## CsNbCl3 (P63/mmc)
r²SCAN results
average nearest-neighbor distance at the 6-coordinate Nb site: 2.587 Å